Formula  Space group  Theory  Remark  net spin moment [μB/atom]
ThSiI  P-3m1  optB86b-vdW  -  0.0
cubic CdSiF6  No. 225  r²SCAN  -  0.0
hexagonal sodium strontium nitride NaSrN  No. 189  r²SCAN  -  0.0
tetragonal Y2MnO2I4  No. 115  r²SCAN+rVV10  -  0.0
RbNaCoO3  C2/c  r²SCAN+U  -  0.0
tetragonal lithium nickel iron oxide LiNi2FeO4  No. 139  r²SCAN  -  0.0
orthorhombic niobium triiodide  No. 59  r²SCAN+rVV10  -  0.0
rhombohedral Cs2IBr5  No. 166  r²SCAN+rVV10  -  0.0
tetragonal calcium cobalt hydride Ca2CoH5  No. 107  r²SCAN  -  0.0
rhombohedral thulium magnesium sulfide Tm2Mg3S5  No. 166  PBE  4f moments left out  0.0
cubic potassium metaantimonate  No. 214  r²SCAN  -  0.0
triclinic PbFeSbBr7  No. 2  r²SCAN+rVV10  the magnetic order is undecided  0.4
tetragonal cesium indium telluride CsInTe2  No. 140  r²SCAN+rVV10  -  0.0
cubic Ba3PN  No. 221  r²SCAN+rVV10  -  0.0
CsNa2Lu3F12  P3  PBE  -  0.0
tetragonal barium copper osmium oxide Ba2CuOsO6  No. 139  r²SCAN  -  0.3
tetragonal FeClF  No. 131  r²SCAN+U  -  0.0
orthorhombic Be2PN3  No. 44  PBE  -  0.0
trigonal PbMg(TeO3)2  No. 156  r²SCAN  -  0.0
tetragonal lanthanum cobalt boride LaCo2B2  No. 139  PBE  -  0.0
cubic lead manganite  No. 221  r²SCAN+rVV10  -  0.0
rhombohedral strontium orthovanadate  No. 166  r²SCANh  -  0.0
monoclinic manganese zirconium tungsten iodide MnZrW2I12  No. 10  r²SCAN+U+rVV10  the magnetic order is undecided  0.3
LiBiMo2O8  I-4m2  r²SCAN  -  0.0
Sn2IF3  Pmmn  HSE06+D3  -  0.0
cubic manganese vanadium nitride Mn2VN4  No. 227  r²SCAN  -  1.0
orthorhombic RaBaPo2  No. 38  r²SCAN  -  0.0
orthorhombic cesium cobalt iodide Cs2CoI4  No. 62  r²SCAN  -  0.0
cubic CsNaSiF6  No. 216  r²SCAN+rVV10  -  0.0
cubic scandium titanium carbide ScTi3C4  No. 221  PBE  -  0.0
cubic Li-Ca-Zn compound LiCa2Zn  No. 225  r²SCAN  -  0.0
monoclinic hafnium zirconium iodide HfZrI4  No. 10  r²SCAN+rVV10  -  0.0